{"compound": "zinc-blende gallium arsenide", "space_group": "F-43m", "system": "point defect Bi_Ga, charge state 0", "method": "r²SCAN", "remark": "such values missed their lab check; one k-point can split like atoms by about 0.3 eV", "initial-state As 3d core-level binding energy shift relative to the pristine crystal, averaged over 3 atoms at 2.8 Å from the defect center (lower value of 2 inequivalent site types at that distance) [eV]": -0.17, "initial-state As 3d core-level shift (CLS, binding-energy scale) from pristine bulk for one atom in the shell 2.8 Å from the defect center, higher in value of the shell's 2 site classes [eV]": -0.07, "ΔE_B(As 3d) relative to the perfect crystal (initial state, mean of 4 atoms 4.7 Å from the defect centre) [eV]": 0.05}
{"compound": "ZnO", "space_group": "P63mc", "system": "wurtzite structure, in uniaxial strain normal to (0001), lateral lattice held", "method": "r²SCAN", "d(Zn–O) of the most stretched bond at tensile strain ε = 0% [Å]": 1.982, "d(Zn–O) of the most stretched bond at tensile strain ε = 1.2% [Å]": 1.989, "d(Zn–O) of the most stretched bond at tensile strain ε = 3% [Å]": 2.005, "d(Zn–O) of the most stretched bond at tensile strain ε = 6% [Å]": 2.036, "d(Zn–O) of the most stretched bond at tensile strain ε = 9% [Å]": 2.075, "d(Zn–O) of the most stretched bond at tensile strain ε = 12% [Å]": 2.150}
{"compound": "EtSH adsorbed on α-cristobalite SiO2(101) with 4.9 Si-H per nm²", "system": "non-dissociative adsorption, θ = 0.61 nm⁻²", "method": "ωB97M-V//r2SCAN+rVV10", "remark": "not checked against measurements", "adsorption energy E_ads (negative = exothermic) [eV]": -0.35}
{"compound": "HfO2/SiO2/(001) Si heterostructure", "system": "O atom (bonded to 2 Si at 1.62 to 1.64 Å with an angle of 149°; 2.0 Å from the defect's centre; at the Si/SiO2 interface at the channel's lower face) at a Si dangling bond (backed by two Si and one O) with added F (charge 0; 0.1 Å into the amorphous SiO2 from the Si/SiO2 interface at the channel's lower face) in a stack", "method": "r2SCAN ΔSCF on HSE06 geometries", "remark": "atoms' shifts narrowly missed their lab check; one small model of the interface", "O 1s CLS vs. the average BE in the interior of the defect-free a-SiO2 layer atop the channel [eV]": -1.02}
{"compound": "SiMe2(NMe2)2 adsorbed on amorphous HfO2 with 6.7 F per nm²", "system": "non-dissociative adsorption, θ = 0.84 nm⁻²", "method": "r2SCAN+rVV10", "remark": "one small patch, and a learned potential made the glass; the surface is metastable, as it has a lower form", "net QTAIM charge of the adsorbate [e]": 0.16, "E_vac(after adsorption) − E_vac(before adsorption) [eV]": -1.40}
{"compound": "Ni substituting for Ru at the Σ7 (321)[-111] symmetric tilt grain boundary in CsCl-type RuAl", "system": "1.0 solute atoms per nm²", "method": "LAK + Landauer transport", "remark": "the same calculation in r2SCAN missed its lab check on pure metals' clean boundaries; may not be converged", "solute contribution to the specific grain boundary resistance [fΩ m²]": -0.21, "specific resistance (resistance × area) [fΩ m²]": 0.974, "electron reflection coefficient R (mean) [%]": 57.1, "Landauer conductance per unit cross-sectional area [×10¹⁵ S/m²]": 0.5855}
{"compound": "silicon carbide", "space_group": "P63mc", "system": "B_i at the C-terminated core of the 90° Shockley partial of a basal-plane dislocation, 4H polytype, Burgers vector 1/3⟨1-100⟩, line along ⟨11-20⟩, glide plane (0001), core structure: glide set, with the double-period reconstruction, one defect per 12.3 Å of line", "method": "r²SCAN", "remark": "this method missed its lab check in Si; the core shifts or is rebuilt, so it depends on the defects' spacing", "E_b to the dislocation (E_b > 0 attractive), E_F at midgap, q_core = -1, q_bulk = +1 [eV]": 5.45, "binding energy to the dislocation in charge state +1 (positive = attractive) [eV]": 4.75, "binding energy to the dislocation in charge state 0 (positive = attractive) [eV]": 5.84, "binding energy to the dislocation in charge state -1 (positive = attractive) [eV]": 7.16}
{"compound": "pristine (-111) facet of m-ZrO2", "system": "O atom (bonded to C, and to Zr of the surface) of intact adsorbed CF3COOH, adsorbate coverage of 0.75 per nm²", "method": "HSE06 ΔSCF on r2SCAN+rVV10 geometries", "remark": "its lab check passed, but had no case like this; at best metastable, as a reacted form is lower; a bond of the surface opens", "binding energy E_b of the oxygen 1s level with respect to the vacuum level of the surface without adsorbates (calibrated to one measured line) [eV]": 536.45, "O 1s chemical shift referenced to the substrate's own O 1s line [eV]": 1.27}
{"compound": "amorphous multicomponent oxide with In, Ga and Zn cations in a mole ratio of 3:1:2", "system": "O atom (neighbours Ga at 1.83 Å (which has 4 O), Ga at 1.96 Å (4 O), In at 2.16 Å (4 O); 2.37 Å from the defect) at interstitial H (charge -1; as H on metal; nearest metals Ga at 1.7 Å, In at 1.9 Å, In at 2.3 Å, Zn at 3.2 Å and Ga at 3.5 Å)", "method": "LAK ΔSCF on r2SCAN geometries", "remark": "not checked against measurements; a learned potential made the glass; usually not the lowest form at this charge; without the cell's charged background, about 0.2 eV higher per unit of positive charge", "O 1s BE shift vs. mean O BE of the defect-free film [eV]": 0.33}
{"compound": "reaction TiCp2* + H* → Ti(Cp)* + CpH* on Si/Ti-terminated Ti5Si3(0001)", "method": "rev-vdW-DF2", "remark": "this method puts whole depositions too far uphill; the program warned about an electronic state", "ΔE_rxn (species adsorbed separately) [eV]": 1.16}
{"compound": "Si dangling bond (backed by three C) with N in place of the Si near the interface of nitrided SiO2 on the polar faces of 4H-SiC", "system": "d = 0.7 Å into 4H-SiC, interface 1, 4H-SiC (0001) (Si face)/nitrided SiO2", "method": "HSE", "remark": "one site in one model", "total spin magnetization in charge state 0 [μB]": 0.00, "nearest-neighbor distance of the N atom, to C, charge state 0 [Å]": 1.577, "IAO partial charge on N (charge state 0) [e]": -0.27}
{"compound": "HZO", "space_group": "P-1", "system": "point defect Br_O, chemically ordered alloy, 2i lattice site, neighbour shell of 1 Hf, 2 Zr and 1 O with mean radius 2.20 Å", "method": "HSE", "r_min(Br–O), charge state q = +3 [Å]": 1.98, "Br off-site displacement, q = +3 [Å]": 1.55}
{"compound": "amorphous gallium zinc oxide with an atomic Ga:Zn ratio of 1:5", "system": "O atom (bonded to 1 Ga and 3 Zn; 2.95 Å from the defect) at an O vacancy holding one H (charge +1; as H on metal; the missing O was bonded to 1 Ga and 3 Zn; nearest metals Zn at 1.7 Å, Zn at 2.1 Å, Zn at 2.2 Å, Ga at 3.0 Å and Zn at 3.4 Å)", "method": "r²SCAN", "remark": "not checked against measurements; a learned potential made the glass; without the cell's charged background, about 0.2 eV higher per unit of positive charge; with the core hole its sign may differ", "initial-state O 1s core-level binding energy shift relative to the O average in the defect-free film [eV]": 0.14, "initial-state oxygen 1s core-electron binding energy minus that of the same atom without the defect [eV]": -0.05}
{"compound": "gas-phase dissociation AlMe2(PH3)⁻ (in loosely held pieces) → AlMe(PH3)⁻ + CH3", "method": "ωB97M-V//ωB97X-D3(BJ)", "remark": "not checked against measurements", "dissociation energy at 0 K [eV]": 2.82}
{"compound": "tantalum carbide", "space_group": "Fm-3m", "system": "vacancy-mediated Sb diffusion, occupying the C lattice site, associated with a missing C atom", "method": "RPBE on r2SCAN geometries", "remark": "the same calculation in r2SCAN missed its lab check; may not be converged with the cell's size", "E_a for diffusion at constant c_v [eV]": 3.23}
{"compound": "gaseous S(OtBu)2", "system": "name: bis(tert-butoxo)sulfur", "method": "PBE0-D3(BJ)//ωB97X-D3(BJ)", "remark": "not checked against measurements", "vertical IP [eV]": 7.90, "adiabatic ionisation energy [eV]": 7.31, "adiabatic electron affinity [eV]": 0.15, "vertical photodetachment energy of the anion [eV]": 2.48}
{"compound": "the gas-phase protolysis MoCl3I + HI → MoCl2I2 + HCl", "method": "PBE0-D3(BJ)//ωB97X-D3(BJ)", "remark": "the same calculation in ωB97M-V missed its lab check on activation energies; part of the path wasn't followed, so the barrier may be higher", "TS enthalpy relative to isolated reactants (triplet surface, T = 298 K) [kJ/mol]": 31.9}
{"compound": "platinum dialuminide", "space_group": "Fm-3m", "system": "freestanding 0.83 nm (110) film, 4-layer slab at 300 K, current in the [001] direction", "method": "PBEsol + non-self-consistent spin-orbit coupling on rescaled r2SCAN geometries", "remark": "not checked against measurements", "conductance per unit width in the ballistic limit [G₀/nm]": 6.32, "ballistic electrical conductance divided by cross-section area [×10¹⁵ S/m²]": 0.588, "ballistic conductance per area normalized to the bulk value": 0.676, "electrical conductivity normalized to the bulk value for the same constant relaxation time": 0.402}
{"compound": "α-aluminum oxide", "system": "C_O–Ca_Al, charge 0, spin 1/2, about C1 symmetry, nucleus: O with 4 Al at 1.85 to 1.96 Å, 2.58 Å from the atom with the most spin", "method": "HSE", "remark": "this charge is never the stable one", "¹⁷O principal hyperfine coupling constant (smallest in magnitude) [MHz]": -18.1, "¹⁷O A-tensor eigenvalue of intermediate magnitude [MHz]": -18.3, "principal component of A(¹⁷O) with the largest absolute value [MHz]": -39.8, "A_iso^core(¹⁷O) [MHz]": 5.44}
{"compound": "β-Ga2O3(010) surface without terminating groups", "system": "etch step *OH + *OH → *O + H2O(g) (H2O forming from OH and a neighbouring OH; once the site has reacted with 2 HCl), in-plane cell area of 1.37 nm²", "method": "r2SCAN+rVV10", "remark": "not checked against measurements; includes a rearrangement after desorption; the surface is metastable, as it has a lower form", "desorption energy of the gas-phase product [eV]": 1.45}
{"compound": "gas-phase ion-pair formation e⁻ + Fe(chd)(CO)3 → Fe(chd)(CO)2⁻ + CO⁺ + e⁻", "system": "chd: 1,3-cyclohexadiene", "method": "PBE0-D3(BJ)//ωB97X-D3(BJ)", "remark": "not checked against measurements; the double hybrid and the other functionals disagree", "reaction threshold energy from thermochemistry at 0 K [eV]": 14.27}
{"compound": "reaction Pt(CO)* → Pt* + CO* on Si-terminated PtSi(011) (axes b < a < c) precovered with 12.7 Pt per nm²", "system": "A = 1.58 nm²", "method": "optB88-vdW//rev-vdW-DF2", "remark": "the same calculation in rev-vdW-DF2 missed its lab check on clean surfaces' barriers; the surface itself rearranges; the layer rearranges into a lower form than its reference; the layer has a lower arrangement that the search missed; the barrier may be too high, as the path starts above the reactants' lowest state; counts from the reactant's rearranged layer; the top may be too high, as its layer is in a higher form than the reactant's; the layer is metastable", "transition-state energy relative to the adsorbed reactant [eV]": 0.85}
{"compound": "AlTa2C", "space_group": "P63/mmc", "system": "vacancy-mediated La diffusion, occupying the Al lattice site, associated with a missing Al atom", "method": "r²SCAN", "remark": "not checked against measurements; the host rearranges differently round the pair and the lone vacancy; in the lowest pair an atom of Ta has filled the Al vacancy and left its own site empty", "E_b(solute–vacancy), with E_b > 0 for attraction [eV]": 1.10}
{"compound": "HCl-mediated oxidation of the Ge-H linkage of cluster GeH(SiH3)2-H (SiGe model) by H2O2 in H2O", "system": "3 additional explicit water molecules, 1 M preassociated etchant, single-step oxidation", "method": "PBE0-D3(BJ)/SMD//B3LYP-D4", "remark": "this method missed its lab check", "free energy of the pre-reaction complex with respect to the isolated reactants at 25 °C [kJ/mol]": 27.0, "Gibbs energy of activation Δ‡G at 25 °C referenced to the separated reactants (Ge–O and H–O bond making, Ge–H and O–O bond breaking) [kJ/mol]": 107.3, "relative Gibbs energy of the post-reaction complex (25 °C, separated reactants as zero) [kJ/mol]": -356.5}